Relaxed structures from a DFT study of these cases:
- a 2-atom Zn cluster on α-cristobalite SiO2(101) with 2.4 OSiMe3 and 2.4 OH per nm²
- a single Zn adatom on α-cristobalite SiO2(101) with 2.4 OSiMe3 and 2.4 OH per nm²
- a 3-atom Zn cluster on α-cristobalite SiO2(101) with 2.4 OSiMe3 and 2.4 OH per nm²
- a 4-atom Zn cluster on α-cristobalite SiO2(101) with 2.4 OSiMe3 and 2.4 OH per nm²
- a 5-atom Zn cluster on α-cristobalite SiO2(101) with 2.4 OSiMe3 and 2.4 OH per nm²
- a 6-atom Zn cluster on α-cristobalite SiO2(101) with 2.4 OSiMe3 and 2.4 OH per nm²

They can include metastable forms and reference structures, such as a clean host or a free molecule. Learned potentials proposed many of the starting structures, and made any amorphous part.

A slab (C12H48O64Si36Zn2), relaxed in rev-vdW-DF2 with the first 40 atoms held:
162
Lattice="12.8567 0 0 -2.0524 12.6918 0 0 0 30.6" pbc="T T F"
H 7.08 2.814 2
H 3.353 5.987 2
H -0.375 9.16 2
H 8.755 12.333 2
H 1.73 0.184 2.474
H 10.859 3.357 2.474
H 7.132 6.53 2.474
H 3.405 9.703 2.474
O 5.86 1.102 3.332
O 2.133 4.275 3.332
O 11.262 7.448 3.332
O 7.535 10.621 3.332
Si 6.589 2.542 3.355
Si 2.862 5.715 3.355
Si -0.866 8.888 3.355
Si 8.264 12.061 3.355
Si 2.254 0.294 3.843
O 9.266 0.518 3.774
Si 11.383 3.467 3.843
O 5.539 3.691 3.774
Si 7.656 6.64 3.843
O 1.812 6.864 3.774
Si 3.929 9.813 3.843
O 10.942 10.037 3.774
O 0 2.816 3.898
O 9.129 5.989 3.898
O 5.402 9.162 3.898
O 1.675 12.335 3.898
Si 5.232 0.017 4.345
O 2.383 1.84 4.29
Si 1.505 3.19 4.345
O 11.512 5.013 4.29
Si 10.634 6.363 4.345
O 7.785 8.186 4.29
Si 6.907 9.536 4.345
O 4.058 11.358 4.29
O 7.806 2.577 4.414
O 4.078 5.75 4.414
O 0.351 8.923 4.414
O 9.48 12.096 4.414
Si 9.105 1.717 4.86
O 10.418 2.673 4.893
Si 5.376 4.888 4.864
O 6.69 5.843 4.893
Si 1.649 8.067 4.852
O 2.966 9.016 4.892
Si 10.778 11.23 4.872
O -0.767 12.191 4.892
O 5.288 0.644 5.848
O 10.688 6.998 5.843
O 1.493 3.804 5.871
O 6.971 10.161 5.851
O 8.891 1.111 6.35
O 1.399 7.477 6.338
O 5.146 4.285 6.354
O 10.576 10.609 6.362
O 5.891 8.21 7.24
O 2.071 11.416 7.218
Si 4.809 0.196 7.333
O 9.617 5.066 7.266
Si 10.248 6.566 7.344
Si 6.505 9.711 7.339
O 0.441 1.91 7.357
Si 1.092 3.398 7.402
O 3.639 6.9 7.627
O 7.365 3.739 7.708
O 11.08 0.544 7.778
Si 9.576 1.147 7.822
Si 5.852 4.315 7.82
Si 2.15 7.526 7.773
O -0.112 10.024 7.823
Si -1.614 10.648 7.85
O 3.693 1.236 7.889
O 9.112 7.59 7.894
O 5.355 10.727 7.876
O -0.004 4.412 8.065
Si 8.846 4.067 8.296
Si 5.099 7.222 8.267
Si 1.393 10.415 8.315
O 6.059 0.223 8.371
Si 12.565 0.865 8.371
O 9.663 2.667 8.414
O 2.4 3.466 8.369
O 5.929 5.832 8.418
O 11.516 6.645 8.354
O 2.268 9.04 8.372
O 7.735 9.779 8.397
O -1.487 12.176 8.392
O 8.676 0.231 8.809
O 5 3.381 8.833
O 1.296 6.622 8.799
Si 3.618 2.52 8.887
Si -0.09 5.785 8.944
Si 8.977 8.86 8.912
O 10.325 9.771 8.865
Si 5.271 12.018 8.867
O 8.798 4.698 9.805
O 4.985 7.855 9.766
O 1.449 11.06 9.816
O 12.554 1.392 9.913
H 8.424 5.59 9.906
H 4.58 8.735 9.864
H 1.059 11.942 9.949
H 11.974 2.134 10.17
O 3.383 1.986 10.397
O 8.709 8.291 10.395
H 0.11 8.692 10.357
O 5.091 11.51 10.393
O -0.277 5.557 10.542
H 7.672 1.912 10.865
H 11.322 8.373 10.935
H 5.939 1.557 11.035
H 2.523 6.879 11.149
C -0.476 8.354 11.223
H 4.132 4.908 11.316
H 1.035 3.773 11.44
C 6.919 1.448 11.522
H 7.763 12.418 11.526
H 6.242 9.594 11.637
H 5.421 3.81 11.85
Si 0.104 6.666 11.768
Si 5.297 12.347 11.841
Si 3.225 2.654 11.934
Zn 10.384 3.144 11.98
C 4.385 4.124 12.045
H 5.813 7.923 12.033
Si 8.274 8.19 12.006
H -0.32 9.097 12.021
H 7.527 5.815 12.088
C 1.948 6.754 12.077
H 0.827 2.175 12.184
C 1.434 3.093 12.204
H 9.302 5.897 12.172
C 6.51 8.738 12.268
C 7.089 12.256 12.382
H 6.907 2.021 12.463
C 8.374 6.387 12.501
H 9.621 10.223 12.55
H 2.326 5.868 12.602
H 2.153 7.631 12.714
H 3.126 11.49 12.679
H 7.348 11.298 12.847
H 3.149 0.4 12.976
H 4.35 4.578 13.049
C 9.448 9.242 13.02
H 9.347 0.359 13.117
C 4.158 11.5 13.056
H 4.748 1.138 13.23
C 3.673 1.345 13.189
H 1.304 3.565 13.191
H 10.424 8.759 13.155
H 4.473 10.458 13.204
C -0.73 6.104 13.346
H 11.031 6.15 13.299
H 6.368 9.023 13.323
H -0.444 5.074 13.604
H 8.316 6.301 13.599
H 9.019 9.418 14.019
H 4.159 11.998 14.037
H 3.356 1.678 14.19
H -0.404 6.759 14.171
Zn 8.915 3.225 14.685

A slab (C12H48O64Si36Zn3), relaxed in r2SCAN+rVV10 with the first 40 atoms held:
163
Lattice="12.8567 0 0 -2.0524 12.6918 0 0 0 30.6" pbc="T T F"
H 7.08 2.814 2
H 3.353 5.987 2
H -0.375 9.16 2
H 8.755 12.333 2
H 1.73 0.184 2.474
H 10.859 3.357 2.474
H 7.132 6.53 2.474
H 3.405 9.703 2.474
O 5.86 1.102 3.332
O 2.133 4.275 3.332
O 11.262 7.448 3.332
O 7.535 10.621 3.332
Si 6.589 2.542 3.355
Si 2.862 5.715 3.355
Si -0.866 8.888 3.355
Si 8.264 12.061 3.355
Si 2.254 0.294 3.843
O 9.266 0.518 3.774
Si 11.383 3.467 3.843
O 5.539 3.691 3.774
Si 7.656 6.64 3.843
O 1.812 6.864 3.774
Si 3.929 9.813 3.843
O 10.942 10.037 3.774
O 0 2.816 3.898
O 9.129 5.989 3.898
O 5.402 9.162 3.898
O 1.675 12.335 3.898
Si 5.232 0.017 4.345
O 2.383 1.84 4.29
Si 1.505 3.19 4.345
O 11.512 5.013 4.29
Si 10.634 6.363 4.345
O 7.785 8.186 4.29
Si 6.907 9.536 4.345
O 4.058 11.358 4.29
O 7.806 2.577 4.414
O 4.078 5.75 4.414
O 0.351 8.923 4.414
O 9.48 12.096 4.414
Si 9.103 1.722 4.834
Si 5.377 4.892 4.846
Si 1.649 8.069 4.84
O 10.41 2.671 4.866
O 6.681 5.845 4.866
O 2.957 9.016 4.865
Si 10.777 11.235 4.855
O -0.774 12.19 4.865
O 5.282 0.634 5.835
O 10.677 7.003 5.827
O 6.936 10.151 5.846
O 1.517 3.796 5.853
O 8.881 1.12 6.308
O 5.181 4.297 6.333
O 1.433 7.486 6.325
O 10.587 10.642 6.346
O 9.618 5.068 7.218
O 2.115 11.413 7.241
Si 4.837 0.191 7.32
O 0.489 1.892 7.326
Si 10.251 6.554 7.316
O 5.877 8.228 7.262
Si 6.509 9.713 7.341
Si 1.124 3.377 7.365
O 11.097 0.571 7.649
Si 9.601 1.16 7.747
O 7.381 3.77 7.723
O 3.636 6.937 7.675
Si 5.87 4.327 7.795
Si 2.14 7.53 7.773
O -0.111 10.096 7.789
Si -1.621 10.666 7.83
O 3.734 1.228 7.876
O 9.136 7.567 7.893
O 5.399 10.725 7.942
O 0.026 4.387 7.992
O 6.109 0.237 8.31
Si 12.546 0.878 8.303
O 9.693 2.67 8.324
O 2.422 3.442 8.324
Si 8.881 4.064 8.254
O 11.536 6.609 8.285
Si 5.107 7.228 8.276
O 7.772 9.759 8.342
Si 1.388 10.425 8.304
O 5.921 5.837 8.385
O 2.215 9.035 8.369
O -1.555 12.177 8.413
O 8.726 0.244 8.735
Si 3.647 2.521 8.843
O 5.01 3.389 8.782
O 1.282 6.604 8.765
O 10.345 9.744 8.81
Si 5.315 12.067 8.845
Si -0.083 5.748 8.867
Si 8.998 8.85 8.875
O 12.424 1.467 9.811
O 8.917 4.665 9.759
O 5.055 7.829 9.782
O 1.425 11.057 9.797
H 12.065 2.352 9.925
H 8.432 5.476 9.939
H 4.661 8.697 9.914
H 1.058 11.937 9.933
O 3.409 2.002 10.344
O -0.31 5.421 10.424
O 8.725 8.33 10.363
O 5.137 11.702 10.401
H 0.025 8.519 10.489
H 7.698 2.17 10.654
H 11.184 8.212 10.854
H 6.012 1.749 10.965
H 9.922 0.341 11.179
H 3.94 4.952 11.22
H 6.829 6.026 11.341
C -0.663 8.147 11.254
H 6.403 9.861 11.327
C 7.023 1.702 11.376
H 0.986 3.697 11.371
H 2.261 6.802 11.518
Si 5.488 12.641 11.738
H 5.289 3.956 11.767
Si -0.17 6.425 11.756
Si 3.196 2.664 11.859
Si 8.079 8.097 11.871
H 0.838 2.039 11.956
C 4.242 4.203 11.956
H 8.417 5.602 12.028
C 7.33 12.644 12.046
C 1.383 2.977 12.088
C 7.591 6.312 12.074
H -0.593 8.833 12.102
C 6.561 9.142 12.131
H 5.668 8.518 12.197
H 7.052 2.311 12.283
C 1.596 6.518 12.337
H 7.725 11.654 12.28
H 10.567 5.585 12.727
H 1.958 5.584 12.763
H 3.297 0.426 12.897
H 9.594 0.617 12.893
H 4.18 4.67 12.943
H 3.488 11.799 12.899
H 9.693 9.611 12.959
H 4.821 1.287 13.138
C 3.739 1.403 13.11
H 1.174 3.343 13.097
C 11.606 5.647 13.055
H 7.126 6.201 13.059
H 1.676 7.291 13.107
H 10.227 7.941 13.141
C 9.351 8.586 13.135
H 6.658 9.697 13.066
H 11.948 4.628 13.249
C 4.543 11.904 13.158
H 4.92 10.914 13.412
Zn 10.579 12.384 13.371
H 11.635 6.194 14
H 3.409 1.7 14.11
H 8.904 8.56 14.132
H 4.611 12.53 14.051
Zn 11.442 1.768 14.629
Zn 8.692 11.901 15.267

A slab (C12H48O64Si36Zn3), relaxed in r2SCAN+rVV10 with the first 40 atoms held:
163
Lattice="12.8567 0 0 -2.0524 12.6918 0 0 0 30.6" pbc="T T F"
H 7.08 2.814 2
H 3.353 5.987 2
H -0.375 9.16 2
H 8.755 12.333 2
H 1.73 0.184 2.474
H 10.859 3.357 2.474
H 7.132 6.53 2.474
H 3.405 9.703 2.474
O 5.86 1.102 3.332
O 2.133 4.275 3.332
O 11.262 7.448 3.332
O 7.535 10.621 3.332
Si 6.589 2.542 3.355
Si 2.862 5.715 3.355
Si -0.866 8.888 3.355
Si 8.264 12.061 3.355
Si 2.254 0.294 3.843
O 9.266 0.518 3.774
Si 11.383 3.467 3.843
O 5.539 3.691 3.774
Si 7.656 6.64 3.843
O 1.812 6.864 3.774
Si 3.929 9.813 3.843
O 10.942 10.037 3.774
O 0 2.816 3.898
O 9.129 5.989 3.898
O 5.402 9.162 3.898
O 1.675 12.335 3.898
Si 5.232 0.017 4.345
O 2.383 1.84 4.29
Si 1.505 3.19 4.345
O 11.512 5.013 4.29
Si 10.634 6.363 4.345
O 7.785 8.186 4.29
Si 6.907 9.536 4.345
O 4.058 11.358 4.29
O 7.806 2.577 4.414
O 4.078 5.75 4.414
O 0.351 8.923 4.414
O 9.48 12.096 4.414
Si 9.103 1.724 4.831
Si 5.376 4.892 4.847
Si 1.647 8.068 4.839
O 10.41 2.67 4.863
O 6.68 5.845 4.863
O 2.956 9.014 4.863
Si 10.777 11.235 4.854
O -0.775 12.189 4.863
O 5.284 0.644 5.831
O 1.542 3.799 5.847
O 10.678 6.996 5.831
O 6.912 10.145 5.851
O 8.877 1.123 6.302
O 5.189 4.296 6.335
O 1.425 7.482 6.323
O 10.588 10.639 6.344
O 9.599 5.069 7.21
O 2.134 11.4 7.2
Si 4.845 0.183 7.31
O 0.492 1.881 7.28
Si 1.13 3.362 7.346
Si 10.248 6.547 7.32
O 5.869 8.228 7.29
Si 6.504 9.713 7.355
O 11.099 0.574 7.63
Si 9.605 1.164 7.736
O 3.622 6.927 7.672
O 7.373 3.77 7.758
Si 5.858 4.32 7.805
Si 2.127 7.519 7.773
O -0.103 10.107 7.782
Si -1.617 10.669 7.826
O 3.731 1.2 7.884
O 0.029 4.382 7.944
O 9.144 7.567 7.905
O 5.406 10.718 7.994
O 6.113 0.23 8.302
Si 12.55 0.883 8.275
O 9.7 2.674 8.31
O 2.408 3.412 8.33
Si 8.882 4.065 8.258
O 11.527 6.582 8.299
Si 5.087 7.221 8.286
O 7.788 9.765 8.327
Si 1.404 10.425 8.271
O 5.899 5.829 8.398
O 2.21 9.027 8.362
O -1.556 12.182 8.401
O 8.734 0.25 8.722
Si 3.636 2.495 8.849
O 4.992 3.373 8.778
O 1.266 6.6 8.771
O 10.361 9.742 8.812
Si -0.084 5.715 8.854
Si 9.006 8.857 8.877
Si 5.321 12.083 8.866
O 12.442 1.497 9.771
O 8.952 4.67 9.76
O 5.014 7.814 9.795
O 1.475 11.084 9.754
H 12.069 2.377 9.882
H 4.596 8.669 9.927
H 1.116 11.968 9.893
H 8.389 5.419 9.977
O 3.394 1.975 10.35
O -0.299 5.308 10.392
O 8.722 8.362 10.371
O 5.152 11.792 10.436
H 7.738 2.258 10.56
H -0.135 8.379 10.658
H 11.009 8.009 10.882
H 6.073 1.841 10.969
H 6.681 6.099 11.027
H 10.005 0.507 11.087
H 3.667 4.974 11.129
H 6.334 9.867 11.162
C 7.103 1.815 11.331
C -0.867 7.944 11.347
H 0.849 3.474 11.445
H 5.116 4.107 11.644
Si 7.65 0.075 11.725
Si -0.362 6.21 11.795
Si 7.952 8.088 11.816
Si 3.154 2.649 11.858
C 4.061 4.276 11.873
C 7.323 6.334 11.88
H 2.047 6.752 11.899
C 9.501 0.067 11.95
H 0.859 1.81 12.028
H 8.108 5.581 11.972
C 6.53 9.261 12.046
Zn -1.184 11.519 12.04
C 1.327 2.791 12.147
H 7.858 11.759 12.1
H 7.172 2.46 12.212
H -0.884 8.568 12.248
H 5.613 8.722 12.289
H 10.311 5.244 12.409
C 1.312 6.335 12.593
Zn 1.273 10.381 12.675
H 9.768 0.667 12.826
H 4.004 4.767 12.847
H 6.691 6.239 12.768
C 11.291 5.306 12.886
H 6.749 9.94 12.871
H 3.481 0.476 12.983
H 11.644 4.284 13.045
H 1.69 5.381 12.957
C 3.853 1.496 13.134
H 4.941 1.463 13.117
H 9.593 9.384 13.127
H 3.656 12.01 13.053
H 1.124 3.139 13.163
H 9.977 7.662 13.221
C 9.161 8.381 13.197
C 4.729 12.106 13.23
H 1.245 7.017 13.446
H 5.101 11.123 13.517
H 11.175 5.776 13.864
H 6.919 0.088 14.08
H 3.543 1.812 14.133
H 8.633 8.322 14.154
Zn -0.748 10.483 14.541

A slab (C12H48O64Si36Zn3), relaxed in r2SCAN+rVV10 with the first 40 atoms held:
163
Lattice="12.8567 0 0 -2.0524 12.6918 0 0 0 30.6" pbc="T T F"
H 7.08 2.814 2
H 3.353 5.987 2
H -0.375 9.16 2
H 8.755 12.333 2
H 1.73 0.184 2.474
H 10.859 3.357 2.474
H 7.132 6.53 2.474
H 3.405 9.703 2.474
O 5.86 1.102 3.332
O 2.133 4.275 3.332
O 11.262 7.448 3.332
O 7.535 10.621 3.332
Si 6.589 2.542 3.355
Si 2.862 5.715 3.355
Si -0.866 8.888 3.355
Si 8.264 12.061 3.355
Si 2.254 0.294 3.843
O 9.266 0.518 3.774
Si 11.383 3.467 3.843
O 5.539 3.691 3.774
Si 7.656 6.64 3.843
O 1.812 6.864 3.774
Si 3.929 9.813 3.843
O 10.942 10.037 3.774
O 0 2.816 3.898
O 9.129 5.989 3.898
O 5.402 9.162 3.898
O 1.675 12.335 3.898
Si 5.232 0.017 4.345
O 2.383 1.84 4.29
Si 1.505 3.19 4.345
O 11.512 5.013 4.29
Si 10.634 6.363 4.345
O 7.785 8.186 4.29
Si 6.907 9.536 4.345
O 4.058 11.358 4.29
O 7.806 2.577 4.414
O 4.078 5.75 4.414
O 0.351 8.923 4.414
O 9.48 12.096 4.414
Si 9.103 1.724 4.832
Si 5.376 4.891 4.846
Si 1.65 8.067 4.844
O 10.411 2.671 4.866
O 6.681 5.844 4.866
O 2.955 9.018 4.866
Si 10.776 11.236 4.852
O -0.774 12.188 4.867
O 5.284 0.646 5.831
O 1.548 3.806 5.844
O 10.681 6.998 5.832
O 6.915 10.144 5.853
O 8.873 1.126 6.305
O 5.176 4.28 6.325
O 1.453 7.476 6.332
O 10.563 10.643 6.339
O 9.545 5.1 7.201
O 2.084 11.445 7.226
Si 4.821 0.219 7.314
O 0.459 1.911 7.274
Si 1.11 3.389 7.341
Si 10.215 6.568 7.317
O 5.817 8.263 7.293
Si 6.476 9.737 7.359
O 11.078 0.576 7.651
Si 9.59 1.187 7.743
O 7.355 3.734 7.754
Si 5.854 4.327 7.791
O 3.606 6.941 7.796
Si 2.112 7.542 7.805
O -0.14 10.107 7.774
Si -1.647 10.686 7.821
O 3.712 1.258 7.858
O 0.008 4.426 7.906
O 9.12 7.611 7.878
O 5.393 10.78 7.957
O 6.072 0.26 8.326
Si 12.535 0.903 8.272
O 9.708 2.705 8.296
O 2.37 3.442 8.349
Si 8.856 4.077 8.251
O 5.944 5.849 8.332
O 11.474 6.589 8.326
Si 5.106 7.234 8.323
Si 1.356 10.451 8.274
O 2.176 9.064 8.36
O 7.745 9.78 8.355
O -1.559 12.205 8.381
O 8.698 0.306 8.74
Si 3.614 2.534 8.847
O 4.962 3.425 8.786
O 1.211 6.648 8.791
O 10.324 9.78 8.818
Si -0.119 5.731 8.854
Si 8.978 8.878 8.879
Si 5.296 12.116 8.866
O 12.446 1.511 9.773
O 8.912 4.683 9.754
O 5.169 7.78 9.841
O 1.373 11.103 9.771
H 12.086 2.396 9.893
H 8.381 5.461 9.949
H 1.088 12.02 9.877
H 4.493 8.382 10.201
O 3.382 1.986 10.342
O -0.315 5.272 10.382
O 8.736 8.354 10.373
O 5.131 11.815 10.437
H 7.687 2.274 10.528
H -0.067 8.304 10.684
H 11.053 8.02 10.857
H 6.027 1.871 10.966
H 3.557 5.007 11.034
H 9.961 0.639 11.124
H 6.652 6.152 11.124
H 6.346 9.868 11.193
C 7.062 1.846 11.315
C -0.84 7.905 11.35
H 0.797 3.427 11.469
H 5.042 4.21 11.556
Zn 2.801 9.489 11.606
Si 7.616 0.111 11.719
Zn -1.505 11.48 11.714
Si 3.141 2.689 11.84
C 3.985 4.348 11.795
Si -0.417 6.148 11.8
Si 7.996 8.113 11.84
C 7.343 6.37 11.942
C 9.467 0.126 11.952
H 0.886 1.754 12.016
H 8.114 5.6 11.989
H 2.003 6.6 12.037
H 7.847 11.819 12.022
C 6.603 9.313 12.094
H 7.146 2.505 12.183
C 1.312 2.751 12.153
H -0.847 8.529 12.249
H 10.213 5.213 12.317
H 5.701 8.787 12.415
C 1.214 6.221 12.69
H 3.922 4.868 12.754
C 11.178 5.247 12.824
H 9.723 0.664 12.87
H 6.76 6.287 12.864
H 6.864 10.031 12.873
H 11.511 4.215 12.965
Zn 0.785 10.562 13.004
H 3.619 12.04 13.048
H 3.534 0.572 13.051
C 3.9 1.601 13.138
H 4.987 1.58 13.091
H 1.536 5.265 13.097
H 9.682 9.396 13.115
H 1.103 3.066 13.178
H 10.037 7.668 13.225
C 9.234 8.402 13.201
C 4.694 12.13 13.221
H 1.12 6.926 13.522
H 5.066 11.141 13.49
H 11.042 5.69 13.812
H 6.887 0.098 14.081
H 3.614 1.961 14.13
H 8.711 8.36 14.16

A slab (C12H48O64Si36Zn3), relaxed in r2SCAN+rVV10 with the first 40 atoms held:
163
Lattice="12.8567 0 0 -2.0524 12.6918 0 0 0 30.6" pbc="T T F"
H 7.08 2.814 2
H 3.353 5.987 2
H -0.375 9.16 2
H 8.755 12.333 2
H 1.73 0.184 2.474
H 10.859 3.357 2.474
H 7.132 6.53 2.474
H 3.405 9.703 2.474
O 5.86 1.102 3.332
O 2.133 4.275 3.332
O 11.262 7.448 3.332
O 7.535 10.621 3.332
Si 6.589 2.542 3.355
Si 2.862 5.715 3.355
Si -0.866 8.888 3.355
Si 8.264 12.061 3.355
Si 2.254 0.294 3.843
O 9.266 0.518 3.774
Si 11.383 3.467 3.843
O 5.539 3.691 3.774
Si 7.656 6.64 3.843
O 1.812 6.864 3.774
Si 3.929 9.813 3.843
O 10.942 10.037 3.774
O 0 2.816 3.898
O 9.129 5.989 3.898
O 5.402 9.162 3.898
O 1.675 12.335 3.898
Si 5.232 0.017 4.345
O 2.383 1.84 4.29
Si 1.505 3.19 4.345
O 11.512 5.013 4.29
Si 10.634 6.363 4.345
O 7.785 8.186 4.29
Si 6.907 9.536 4.345
O 4.058 11.358 4.29
O 7.806 2.577 4.414
O 4.078 5.75 4.414
O 0.351 8.923 4.414
O 9.48 12.096 4.414
Si 9.103 1.722 4.835
Si 5.376 4.891 4.848
Si 1.649 8.069 4.839
O 10.41 2.67 4.867
O 6.681 5.845 4.866
O 2.957 9.016 4.866
Si 10.778 11.235 4.853
O -0.775 12.191 4.865
O 5.278 0.636 5.836
O 1.526 3.808 5.846
O 10.668 6.999 5.83
O 6.937 10.152 5.845
O 8.877 1.119 6.309
O 5.182 4.295 6.335
O 1.431 7.482 6.323
O 10.595 10.637 6.344
O 9.605 5.077 7.236
O 2.133 11.406 7.244
Si 4.844 0.19 7.324
O 0.486 1.892 7.283
Si 10.25 6.558 7.325
O 5.889 8.227 7.27
Si 6.514 9.716 7.342
Si 1.123 3.375 7.351
O 11.097 0.572 7.64
Si 9.6 1.16 7.748
O 7.376 3.762 7.735
O 3.643 6.932 7.661
Si 5.864 4.322 7.801
Si 2.145 7.519 7.768
O -0.097 10.104 7.795
Si -1.607 10.674 7.825
O 3.735 1.216 7.89
O 9.149 7.579 7.916
O 5.403 10.728 7.939
O 0.019 4.379 7.976
O 6.121 0.243 8.308
Si 12.551 0.888 8.275
O 9.696 2.672 8.32
O 2.413 3.431 8.32
Si 8.874 4.062 8.267
O 11.545 6.606 8.282
Si 5.109 7.225 8.275
O 7.782 9.774 8.336
Si 1.406 10.419 8.308
O 5.92 5.832 8.39
O 2.22 9.022 8.367
O -1.542 12.192 8.392
O 8.733 0.244 8.742
Si 3.636 2.514 8.85
O 4.998 3.386 8.785
O 1.292 6.585 8.757
O 10.356 9.765 8.814
Si 5.321 12.068 8.849
Si -0.079 5.735 8.859
Si 9.008 8.873 8.883
O 12.451 1.489 9.78
O 8.91 4.647 9.777
O 5.042 7.825 9.781
O 1.462 11.042 9.805
H 12.06 2.36 9.906
H 4.65 8.694 9.911
H 8.408 5.443 9.975
H 1.098 11.92 9.96
O 3.382 2.005 10.352
O -0.303 5.393 10.414
O 8.735 8.384 10.381
H -0.005 8.488 10.422
O 5.136 11.688 10.398
H 7.64 2.133 10.678
H 11.16 8.178 10.82
H 5.947 1.72 10.958
H 3.887 4.963 11.199
C -0.679 8.12 11.2
H 9.859 0.327 11.333
C 6.948 1.671 11.389
H 0.926 3.649 11.386
H 6.893 6.072 11.38
H 6.387 9.883 11.351
H 2.255 6.811 11.518
H 5.248 3.977 11.732
Si -0.176 6.413 11.736
Zn -1.479 11.787 11.693
Si 5.409 12.611 11.767
Si 3.167 2.675 11.865
C 4.204 4.222 11.937
Si 8.099 8.159 11.894
H 0.816 2.017 12.046
H 8.492 5.665 12.05
H -0.592 8.817 12.04
C 1.353 2.967 12.121
C 7.657 6.362 12.109
C 6.543 9.147 12.139
H 5.67 8.492 12.158
C 7.229 12.636 12.178
H 6.963 2.285 12.294
C 1.582 6.531 12.332
H 7.632 11.659 12.446
H 10.548 5.631 12.719
H 1.949 5.609 12.779
H 3.34 11.743 12.779
H 3.275 0.451 12.921
H 4.156 4.696 12.921
H 9.458 0.616 13.024
C 11.588 5.671 13.044
H 9.639 9.759 12.974
C 3.718 1.432 13.129
H 1.168 3.375 13.119
H 7.199 6.236 13.095
H 1.641 7.319 13.09
H 10.27 8.116 13.137
C 9.36 8.713 13.149
H 6.59 9.677 13.092
C 4.379 11.832 13.103
H 4.799 1.307 13.164
H 11.906 4.647 13.257
H 4.736 10.828 13.334
Zn -0.176 10.879 13.945
H 11.633 6.236 13.978
H 4.396 12.415 14.027
H 3.381 1.736 14.124
H 8.929 8.651 14.151
Zn 10.576 12.559 14.166

A slab (C12H48O64Si36Zn3), relaxed in r2SCAN+rVV10 with the first 40 atoms held:
163
Lattice="12.8567 0 0 -2.0524 12.6918 0 0 0 30.6" pbc="T T F"
H 7.08 2.814 2
H 3.353 5.987 2
H -0.375 9.16 2
H 8.755 12.333 2
H 1.73 0.184 2.474
H 10.859 3.357 2.474
H 7.132 6.53 2.474
H 3.405 9.703 2.474
O 5.86 1.102 3.332
O 2.133 4.275 3.332
O 11.262 7.448 3.332
O 7.535 10.621 3.332
Si 6.589 2.542 3.355
Si 2.862 5.715 3.355
Si -0.866 8.888 3.355
Si 8.264 12.061 3.355
Si 2.254 0.294 3.843
O 9.266 0.518 3.774
Si 11.383 3.467 3.843
O 5.539 3.691 3.774
Si 7.656 6.64 3.843
O 1.812 6.864 3.774
Si 3.929 9.813 3.843
O 10.942 10.037 3.774
O 0 2.816 3.898
O 9.129 5.989 3.898
O 5.402 9.162 3.898
O 1.675 12.335 3.898
Si 5.232 0.017 4.345
O 2.383 1.84 4.29
Si 1.505 3.19 4.345
O 11.512 5.013 4.29
Si 10.634 6.363 4.345
O 7.785 8.186 4.29
Si 6.907 9.536 4.345
O 4.058 11.358 4.29
O 7.806 2.577 4.414
O 4.078 5.75 4.414
O 0.351 8.923 4.414
O 9.48 12.096 4.414
Si 9.103 1.722 4.836
Si 5.377 4.892 4.849
Si 1.649 8.069 4.841
O 10.411 2.671 4.868
O 6.682 5.846 4.867
O 2.957 9.017 4.867
Si 10.779 11.235 4.854
O -0.773 12.192 4.867
O 5.277 0.638 5.835
O 1.531 3.809 5.845
O 10.67 7 5.83
O 6.935 10.152 5.846
O 8.875 1.121 6.31
O 5.183 4.296 6.337
O 1.431 7.483 6.325
O 10.592 10.638 6.345
O 9.587 5.084 7.232
O 2.12 11.416 7.246
Si 4.835 0.198 7.323
O 0.475 1.899 7.278
Si 1.116 3.381 7.348
Si 10.24 6.563 7.324
O 5.871 8.237 7.271
Si 6.505 9.723 7.344
O 11.088 0.573 7.647
Si 9.594 1.166 7.75
O 3.632 6.934 7.68
O 7.366 3.761 7.754
Si 5.856 4.328 7.807
Si 2.136 7.524 7.775
O -0.106 10.105 7.803
Si -1.615 10.678 7.827
O 3.727 1.23 7.881
O 9.139 7.59 7.903
O 5.396 10.74 7.937
O 0.01 4.391 7.956
O 6.108 0.251 8.311
Si 12.545 0.893 8.274
O 9.694 2.68 8.318
O 2.397 3.435 8.329
Si 8.868 4.068 8.269
O 11.526 6.606 8.293
Si 5.102 7.232 8.282
O 7.769 9.777 8.343
Si 1.398 10.426 8.311
O 5.917 5.841 8.389
O 2.214 9.03 8.369
O -1.547 12.198 8.389
O 8.721 0.257 8.744
O 4.981 3.4 8.791
O 1.272 6.597 8.763
O 10.345 9.772 8.816
Si 5.311 12.077 8.85
Si 3.625 2.52 8.851
Si -0.091 5.735 8.856
Si 8.999 8.876 8.881
O 12.451 1.496 9.778
O 8.918 4.656 9.779
O 5.049 7.831 9.79
O 1.457 11.049 9.808
H 12.062 2.368 9.905
H 4.653 8.698 9.925
H 8.406 5.444 9.983
H 1.1 11.93 9.962
O 3.372 2 10.351
O -0.31 5.367 10.405
O 8.734 8.374 10.377
O 5.127 11.701 10.4
H -0.019 8.46 10.474
H 7.591 2.152 10.652
H 11.135 8.145 10.822
H 5.911 1.721 10.973
H 3.839 4.955 11.223
C -0.714 8.079 11.228
H 9.841 0.447 11.314
H 6.827 6.098 11.301
H 6.391 9.893 11.303
C 6.922 1.686 11.381
H 0.896 3.612 11.401
H 2.207 6.796 11.607
H 5.212 3.982 11.749
Si -0.223 6.364 11.747
Zn -1.506 11.739 11.693
Si 5.411 12.635 11.759
Si 3.146 2.654 11.869
Si 8.071 8.148 11.879
H 0.801 1.97 12.036
C 4.164 4.212 11.955
H 8.38 5.642 12.049
C 1.329 2.924 12.127
C 7.565 6.365 12.066
H -0.65 8.762 12.081
C 6.553 9.193 12.123
C 7.236 12.686 12.142
H 5.662 8.568 12.205
H 6.949 2.308 12.281
H 7.672 11.705 12.336
C 1.516 6.48 12.393
H 10.48 5.538 12.636
H 1.885 5.549 12.818
H 3.37 11.748 12.813
H 3.286 0.418 12.89
H 4.11 4.678 12.942
H 9.464 0.613 13.027
C 11.506 5.586 13.004
H 7.056 6.252 13.028
H 9.656 9.677 12.995
H 6.646 9.773 13.042
C 3.706 1.403 13.122
H 1.138 3.315 13.13
C 4.412 11.858 13.12
H 4.788 1.299 13.172
H 11.829 4.561 13.206
H 1.547 7.242 13.178
H 10.22 8.011 13.155
C 9.333 8.641 13.157
H 4.786 10.864 13.364
Zn -0.16 10.857 13.921
H 11.506 6.129 13.952
H 4.432 12.457 14.034
H 3.348 1.682 14.116
H 8.884 8.589 14.153
Zn 10.545 12.49 14.178
